{"formula": "ZrSbSe", "sg": "Immm", "xc": "GGA-PBEsol", "near-Fermi-level density of states (DOS, window half-width ≈ 0.2 eV) [states/eV per atom]": 0.179, "GH [GPa]": 52.97, "aggregate Young's modulus Y (VRH) [GPa]": 132.4, "Poisson's ratio (Voigt–Reuss–Hill average)": 0.250, "polycrystalline longitudinal elastic wave velocity vl [km/s]": 4.714, "aggregate shear-wave velocity VS [km/s]": 2.722}
{"formula": "In2S", "sg": "R-3m", "xc": "r²SCAN", "near-Fermi-level density of states (DOS, window half-width ≈ 0.2 eV) [states/eV per atom]": 0.307}
{"formula": "Cu2 Ta1 Ti1", "sg": "P2/m", "xc": "AM05", "near-Fermi-level density of states (DOS, window half-width ≈ 0.2 eV) [states/eV per atom]": 0.752, "Fermi-surface average of vF [10⁵ m/s]": 3.991}
{"formula": "TaHf4VC3", "sg": "P3m1", "xc": "AM05", "near-Fermi-level density of states (DOS, window half-width ≈ 0.2 eV) [states/eV per atom]": 0.943, "maximum site-projected spin moment [Bohr magnetons]": 0.006}